## α-cristobalite SiO2(101) with 4.9 single silanols per nm², band of the Si-O stretch of OH bonded to Si (the lower in wavenumber of 2 such; one mode per cell) at the reacting site after the step O-SiH3* + H2O → O-SiH2(OH)* + H2 (earlier: SiH3(NiPr2) binds at O-H and loses NiPr2 as HNiPr2), 1.6 nm² cell
r2SCAN+rVV10 results
remark: such values missed their lab check in r2SCAN+rVV10; the product may have lower forms
harmonic wavenumber: 873 cm-1
harmonic wavenumber with D in place of H: 887 cm-1